| Formula | Space group | Theory | Remark | Energy of mixing from SrPd2Bi and SrPd2Sb in the Pmmn structure [meV/atom] |
|---|---|---|---|---|
| BiPd₄Sr₂Sb | C2/c | vdW-DF-C09 | doubtful: it includes the strain energy of another functional's geometry | -0.372 |